Computed values

* copper (space group Fm-3m, cubic), adsorbed N* on the (111) facet, one nitrogen atom per 7.6 Å of close-packed B ledge (triangular microfacet), attached to 1 Cu at the ledge's edge, 1 in the terrace and 2 at the ledge's foot, on an unreconstructed (332) vicinal face with 11.7 Å terraces: GGA-PBEsol vertical position with respect to the bulk-terminated step edge (positive upward) -0.84 Å, lateral position relative to the bulk-terminated step edge (lower-terrace side positive) 1.56 Å, d_min(N-Cu) 1.85 Å
* Ru (space group P63/mmc), adsorbed atomic N on the (0001) surface, unreconstructed, with the B step (close-packed, with a triangular microfacet), on the vicinal (01-19) surface with terraces 10.5 Å wide on average, between A and B steps in turn, one N per 8.1 Å of step, with N at the step, bonded to 2 Ru of the step's edge: GGA-PBEsol vertical position with respect to the bulk-terminated step edge (positive upward) 0.96 Å, lateral position relative to the bulk-terminated step edge (lower-terrace side positive) 0.48 Å, d_min(N-Ru) 1.82 Å
* molybdenum (space group Im-3m, cubic), ruthenium impurity atom on the (110) facet, Ru embedded in the topmost layer at the base of the step, replacing one Mo, Ru–Ru spacing 8.1 Å along the step, steps running along [1-11] between 11.5 Å terraces on non-reconstructed vicinal (5 4 -1): GGA-PBEsol vertical position with respect to the bulk-terminated step edge (positive upward) -2.21 Å, lateral position relative to the bulk-terminated step edge (lower-terrace side positive) 1.32 Å, d_min(Ru-Mo) 2.59 Å